First-principles data

Calculations on Sn3PbSi2 [Imm2] with r2SCAN yield a lowest optical phonon at the zone centre (negative if imaginary) of 34.49 cm⁻¹.
With PET-OMAD-S (machine-learned potential), we obtain for AgTaPt2 [#25] a lowest optical phonon at the zone centre (negative if imaginary) of 65.63 cm⁻¹.
Calculations on TaSi2 [#63] (cell parameters taken from ZrSi2) with HSE06 yield a lowest optical phonon at the zone centre (negative if imaginary) of 39.54 cm⁻¹.
With r2SCAN, we obtain for PbCd3Se3Te [#25] (biaxially strained by -1.5% in the (010) plane) a lowest optical phonon at the zone centre (negative if imaginary) of 20.44 cm⁻¹, a mean electronic relative permittivity of 6.822 and a long-wavelength refractive index (mean over directions) of 2.612.
With PET-MAD-S 1.6 (machine-learned potential), we obtain for SnSe [P21/m] (at 1.5 GPa) a lowest optical phonon at the zone centre (negative if imaginary) of 34.67 cm⁻¹.
Calculations on GaAl3N3As [#156] (biaxially strained by -2.4% in the (0001) plane) with PBEsol yield a lowest optical phonon at the zone centre (negative if imaginary) of 50.56 cm⁻¹.
Calculations on Ge7Si [#8] (shear strain of +2.25% between the [100] and [010] directions) with PBEsol yield a lowest optical phonon at the zone centre (negative if imaginary) of 58.41 cm⁻¹.
Calculations on Mo2GaC MAX phase (biaxially strained by +2% in the (0001) plane) with LDA yield a lowest optical phonon at the zone centre (negative if imaginary) of 88.68 cm⁻¹.
Calculations on TiHf2NbC4 [#25] with PBEsol yield a lowest optical phonon at the zone centre (negative if imaginary) of 144.4 cm⁻¹, an electron-phonon coupling constant λ of 0.421 and an electrons' mean free path at 300 K of 8.028 nm.
Calculations on Pb2Zn3CdO6 [C2] with HISS+SOC yield a lowest optical phonon at the zone centre (negative if imaginary) of -206.0 cm⁻¹.
Calculations on Cs2O8IBr [I-4m2] (+0.5% biaxial strain in the (001) plane) with PBEsol yield a lowest optical phonon at the zone centre (negative if imaginary) of -37.38 cm⁻¹, a mean electronic relative permittivity of 2.596, a long-wavelength refractive index (mean over directions) of 1.611 and a birefringence (extraordinary less ordinary index) of -0.010.
Calculations on Cd5Hg3S8 [P3m1] with PBEsol yield a lowest optical phonon at the zone centre (negative if imaginary) of 16.24 cm⁻¹.